DFT results

the cyclo-CH2CH2CH2CH2CHCH adsorption structure on Ir(100) was studied in rev-vdW-DF2, where its shortest C–Ir bond length between adsorbate and surface equals 2.16 Å, its shortest H–Ir bond length between adsorbate and surface equals 1.92 Å, its longest carbon-carbon bond length in the adsorbate equals 1.53 Å and its d(C–H) in the adsorbate equals 1.17 Å.